Calculated properties

InPdMg2 (001) [P4/mmm, no. 123], In-terminated, with Mg beneath by DFT (r2SCAN) → work function 4.18 eV
CsCl-type LiHg [Pm-3m], (111) surface, ending in Li over Hg by DFT (r2SCAN) → work function 2.83 eV
Ga2Co3Ge2 (001) [Immm, no. 71], Ga-terminated, with Co beneath by DFT (r2SCAN) → work function 4.24 eV
B20 MnGe (100), Mn-terminated, with Ge beneath by DFT (r2SCAN) → work function 4.26 eV
V6C2N [P-31m], (10-10) surface, ending in half a plane of V2N over V2C by DFT (r2SCAN) → work function 3.36 eV
sudburyite (PdSb) [P63/mmc, no. 194], (10-11) slab, Sb-terminated, with Pd beneath by DFT (r2SCAN) → work function 4.69 eV
BaNb4O6 [P4/mmm], (101) surface, ending in NbO2 over NbO2 and BaNb by DFT (r2SCAN) → work function 3.38 eV
GaCuPd2Sc4 (10-11) [R-3m, no. 166], terminated by half a plane of Cu, with Sc beneath by DFT (r2SCAN) → work function 3.29 eV
V3La5O7Se6 (010) [Pmmn, no. 59], O-terminated, with LaOSe beneath by DFT (r2SCAN) → work function 3.91 eV
W3Ti (111) [Fm-3m, no. 225], W-terminated, with W and W beneath by DFT (r2SCAN) → work function 4.31 eV
TaTi3C4 (110) [Cmmm, no. 65], terminated by half a plane of Ti, with 2 C beneath by DFT (r2SCAN) → work function 2.82 eV
YSi3 (101) [I4/mmm, no. 139], terminated by 2 Si, with Si beneath by DFT (r2SCAN) → work function 4.42 eV
C14 YMg2 [P63/mmc], (0001) surface, ending in half a plane of Y over Mg by DFT (r2SCAN) → work function 3.44 eV
Rh4Mg3Sb (0001) [R-3m, no. 166], Rh-terminated, with Sb beneath by DFT (r2SCAN) → work function 4.71 eV
Ru2Ho3Ge3 (100) [Cmcm, no. 63], Ru2Ho3Ge3-terminated, with Ru2Ho3Ge3 beneath by DFT (r2SCAN) → work function 4.18 eV
MnV8 (310) [I4/mmm, no. 139], terminated by half a plane of V2Mn, with 3 V beneath by DFT (r2SCAN) → work function 3.75 eV